First-principles data

ZrO2:(Si,Ce) in the polar Pca2₁ phase, on 3.12% and 3.12% of cation sites respectively, cell and ions relaxed to zero stress, single Zr30SiCeO64 SQS cell / GGA-PBEsol (remark: not checked against measurements) / average high-frequency dielectric constant ε∞: 5.55